Simulation summary

| formula | system | theory | remark | thermodynamic charge-state transition energy (+1/0) measured from the valence band top of amorphous Hf₀.₅Zr₀.₅O₂ [eV] |
|---|---|---|---|---|
| defect complex of an oxygen vacancy and an added fluorine atom near the a-Hf₀.₅Zr₀.₅O₂/a-SiO₂ heterointerface | 0.3 Å into the amorphous Hf0.5Zr0.5O2 from interface 1 | HSE06 | one site in one model; a metastable level; this method missed its lab check | 4.68 |